* Ga dangling bond with three N back-bonds plus an added Br atom near the interface between SiO₂ and the polar faces of GaN, 0.7 Å into the GaN from interface 1, the Ga face, (0001), of GaN against SiO2: HISS (remark: one site in one model; the site was built around H, so may be tight; a lower structure may be missing; the passivant doesn't stay bonded at the defect; the defect moves or rebonds away from this site; not checked against measurements) passivation reaction energy (negative if exothermic) exchanging atoms with Br2 molecules (Fermi level at mid-gap of GaN) -0.52 eV, passivation reaction energy (negative if exothermic) from HBr, releasing 1/2 H2 (Fermi level at mid-gap of GaN) 0.04 eV
* a Si dangling bond (backed by two Si and one O) with added Br near the interface of HfO2 on Si(001), 0.5 Å into the Si from interface 1, the upper (001) face of Si against HfO2: DFT (r2SCAN) (remark: one site in one model; the site was built around H, so may be tight; a lower structure may be missing; the passivant also bonds to other atoms; not checked against measurements) passivation reaction energy (negative if exothermic) exchanging atoms with Br2 molecules (Fermi level at mid-gap of Si) -1.96 eV, passivation reaction energy (negative if exothermic) from HBr, releasing 1/2 H2 (Fermi level at mid-gap of Si) -1.42 eV